Computed values

We ran HSE06 on r2SCAN geometries on an O atom (bonded to 3 Ga and 1 Zn at 1.85 to 2.45 Å) in amorphous Ga-Zn-O with Ga:Zn = 5:1 (defect-free quenched configuration #3) (remark: such values missed their lab check; a learned potential made the glass) and found that its ¹⁷O C_Q is 4.10 MHz.

When an O atom (bonded to 2 In and 2 Zn; to 1 In and 2 Zn without the defect; 3.68 Å from the defect) at interstitial H (charge +1; as a hydroxyl; nearest metals Zn at 2.5 Å, In at 2.6 Å, In at 2.6 Å, In at 2.7 Å and In at 3.1 Å) in amorphous In-Zn-O with In:Zn = 1:1 is calculated with r2SCAN (remark: not checked against measurements; a learned potential made the glass; includes a lasting rearrangement of the glass; without the cell's charged background, about 0.2 eV higher per unit of positive charge; with the core hole its sign may differ), the ΔEB(O 1s, initial state) with respect to the pristine-film O average is 0.03 eV and the ΔEB(O 1s, initial state) with respect to the same site in the defect-free cell is 0.84 eV.

When Co migration by the vacancy mechanism in RhAl (space group Pm-3m) (on Rh's site, paired with a vacancy of Rh) is calculated with optB86b-vdW on r2SCAN geometries (remark: not checked against measurements; an upper bound; activation energies built on it missed their lab check), the Em (3D) is 3.38 eV and the E_saddle,max (solute hops) − E_min (solute–vacancy pair) is 3.36 eV.

When the La_Zr-Ti_Zr associate in baddeleyite (ZrO2) (charge 0, spin 1/2, about C1 symmetry, nucleus: Ti with 6 O at 1.85 to 2.14 Å, part of the defect, 2.89 Å from the atom with the most spin) is calculated with DD-PBE0 on HSE06 geometries (remark: transition-metal guests' couplings missed their lab check; a lower, rearranged state exists), the isotropic part of the ⁴⁷Ti hyperfine tensor is 1.61 MHz and the axial component of the ⁴⁷Ti hyperfine tensor, (A∥ − a_iso)/2 is -0.15 MHz.

When Mn on Hf's site in HfSiO4 (space group I41/amd) (charge -1, spin 2, about C2v symmetry, nucleus: O with 1 Si at 1.61 Å, 1 Hf at 2.07 Å and 1 Mn at 2.22 Å, 2.22 Å from the atom with the most spin, mean of 2 alike) is calculated with DD-PBE0 on HSE06 geometries, the isotropic ¹⁷O hyperfine constant A_iso is -8.56 MHz, the uniaxial hyperfine constant b of the oxygen-17 nucleus (A∥ = a + 2b) is -1.93 MHz, the eQV_zz/h at the ¹⁷O nucleus is -3.02 MHz and the ∫(ρ↑ − ρ↓) dV over the atom's Voronoi cell is 0.040 electrons.

We ran harmonic transition-state theory on RPBE//rev-vdW-DF2 on the elementary step (CH3)2NNH2* → N(CH3)2* + NH2* over Rh(111) in the presence of 3.0 preadsorbed PF3 species per nm² (A = 1.01 nm²) (remark: the layer rearranges into a higher form than its reference, and a lower one may exist; any barrier to entering the layer is left out; may be too fast, as any rise to the separated fragments isn't counted) and found that its log10 γ (reaction probability per gas-phase collision with the surface, no blocking by the layer, 300 °C) is -7.6.

We ran r2SCAN molecular dynamics on the recoil ejection of O from the surface of O/Al(111) at a coverage of 7.3 atoms/nm² (outermost O atom with 3 O-Al bonds to the surface, 10.56 eV recoil along the outward surface normal, 0.83 nm² cell, 0 K, single trajectory) and found that its ΔE_pot(t = 4.87 fs) is 1.34 eV, its ΔE_pot(t = 10.37 fs) is 3.98 eV, its ΔE_pot(t = 15.98 fs) is 5.84 eV, its ΔE_pot(t = 24.37 fs) is 6.97 eV, its ΔE_pot(t = 34.43 fs) is 7.68 eV and its ΔE_pot(t = 44.12 fs) is 8.14 eV.

We ran r2SCAN+rVV10 on a single Co adatom on α-cristobalite SiO2(101) with 4.9 NH2 per nm² (unreacted with the surface) (remark: this method missed its lab check; the surface is metastable, as it has a lower form) and found that its single-atom adsorption strength relative to the gas-phase atom (higher = more strongly bound) is 1.52 eV.

We ran r2SCAN molecular dynamics on the recoil ejection of Mo from the surface of N/Mo(110) at a coverage of 3.6 atoms/nm² (0 K, 0.84 nm² cell, Mo kicked outward along the normal, 10 Mo-Mo and 1 Mo-N bonds to the surface, 1.08 Å below the topmost atom) (remark: not checked against measurements) and found that its estimated asymptotic outward kinetic energy of Mo for an initial recoil energy of 11.49 eV is 0.21 eV and its estimated asymptotic outward kinetic energy of Mo for an initial recoil energy of 12.55 eV is 1.77 eV.

We ran r2SCAN+rVV10 on orthorhombic antipolar ZrO2 (space group No. 61, Pbca) containing titanium on 12.5% of its cation sites (Zr28Ti4O64 SQS supercell, one configuration, matched to the polar phase's (111) plane at 0% biaxial strain, own lowest-energy orientation) and found that its average AIM (Bader) charge of Ti is 2.36 e, its average AIM (Bader) charge of Zr is 2.69 e and its average AIM (Bader) charge of O is -1.32 e.

When Ga on Si's site at the Si core of the 90° Shockley partial in cubic SiC (space group F-43m, No. 216) (Burgers vector 1/6⟨112⟩, line along ⟨110⟩, glide plane (111), core structure: glide set, with the double-period reconstruction, one defect per 12.3 Å of line) is calculated with r2SCAN (remark: this method missed its lab check in Si), the defect–dislocation interaction energy, attraction counted as positive, Fermi energy 0.52 eV above the valence band edge is 1.58 eV and the defect–dislocation interaction energy, attraction counted as positive, Fermi energy 1.72 eV above the valence band edge is 0.59 eV.

When the In_Si-Cr_i associate in Si (total spin moment of 4 μB in the +1 charge state and 5 μB in the 0 charge state) is calculated with HISS (remark: such values missed their lab check), the PL FWHM (0 K, electron capture, initial charge +1) is 0.10 eV.

We ran r2SCAN on an O atom (bonded to 2 Ga and 1 Zn; 3.61 Å from the defect) at an O vacancy with one H 2.5 Å away (charge -1; as H on metal; the missing O was bonded to 1 Ga and 2 Zn; the metals nearest to the vacant site are Ga at 1.6 Å, Zn at 1.7 Å, Zn at 2.2 Å, Ga at 2.9 Å and Ga at 3.3 Å) in amorphous Ga-Zn-O with Ga:Zn = 1:1 (remark: not checked against measurements; a learned potential made the glass; metals trap two of the electrons; without the cell's charged background, about 0.2 eV higher per unit of positive charge; with the core hole its sign may differ) and found that its ΔEB(O 1s, initial state) with respect to the pristine-film O average is -0.09 eV and its ΔEB(O 1s, initial state) with respect to the same site in the defect-free cell is -0.28 eV.

When an O atom (bonded to 2 In and 2 Ga; to 2 In and 1 Ga without the defect; 2.49 Å from the defect) at interstitial H (charge -1; as H on metal; nearest metals Ga at 1.7 Å, In at 1.9 Å, Ga at 3.0 Å, Ga at 3.3 Å and In at 3.3 Å) in amorphous In-Ga-O with In:Ga = 1:2 is calculated with r2SCAN (remark: such values missed their lab check; a learned potential made the glass; usually not the lowest form at this charge), the ¹⁷O C_Q is 4.64 MHz and the electric field gradient asymmetry parameter is 0.24.

When an intermediate species in the vapor-phase ligand exchange of Ta(CH3O)5 with AlCl3 producing Ta(CH3O)4Cl and Al(CH3O)Cl2 (singlet, with both the reactant and the product bonds) is calculated with r2SCAN-D4//ωB97X-D3(BJ) (remark: not checked against measurements), the ΔH(298 K) relative to separated reactants is -206.1 kJ mol⁻¹.

We ran HSE06 on the S_N-H_i associate in GaN (spin magnetic moments of 1 and 0 μB in charge states +1 and 0, respectively, metastable in charge state +1) (remark: one charge is never the lowest (negative U); the pair isn't bound at some charges; such energies were too low in their lab check) and found that its vertical photoluminescence energy for electron capture at charge +1 is 0.84 eV, its vertical excitation energy from the defect level to the CBM, initial charge state 0 is 2.72 eV, its vertical transition energy for radiative hole capture, initial charge state 0 is 0.50 eV and its vertical optical transition energy for hole ionization at q = +1 is 2.37 eV.